Computed values

- Fe segregant at the Σ11 (113)[1-10] STGB in fcc Cu, A = 0.85 nm² per solute: r2SCAN (remark: not checked against measurements) solute segregation energy at the fracture surface, lowest-energy site of both surfaces, relative to a substitutional site in bulk Cu (negative means attraction to the surface) -0.08 eV
- interfacial Au in the Cu(111)/N-TaN(0001) coincidence interface (N-terminated TaN, WC structure type), one solute atom per 0.66 nm², with TaN strained -0.6% and -0.6% to fit a 4:3 surface-cell match at 30° rotation: r2SCAN (remark: not checked against measurements; an idealized interface, with no sites tried inside the TaN; the fracture surfaces are metastable; the host has moments that may be an artifact) ΔE_seg^s, bulk Cu substitutional site → TaN fracture surface (negative if segregation is favored) -0.08 eV
- Nb at the coincidence interface of Cu(111) with bcc Ta(110), one solute atom per 0.78 nm², matched at 14:10 surface cells, rotated by 10.2°, Ta strained by 3.1% and -2.7%: r2SCAN (remark: not checked against measurements; an idealized interface, with no sites tried inside the Ta; the conductor would break within itself first) solute segregation energy from a bulk Cu substitutional site to the Ta fracture surface (negative = favourable) -0.07 eV
- S at the coincidence interface of Cu(111) with two sheets of 2H-MoS2, one solute atom per 1.04 nm², with MoS2 strained -0.2% and -0.2% to fit a 19:12 surface-cell match at 6.6° rotation: r2SCAN+rVV10 (remark: not checked against measurements; an idealized interface, with no sites tried inside the MoS2; includes a transfer of charge that parted faces wouldn't have) ΔE_seg^s, bulk Cu substitutional site → MoS2 fracture surface (negative if segregation is favored) 0.51 eV